DFT results

## Sr3CaO4 (Pm-3m)
r2SCAN (on a learned potential's structures, which DFT didn't relax again where its forces were small, with any size correction from that potential's own relaxations) results
3D migration barrier of interstitial H: 0.478 eV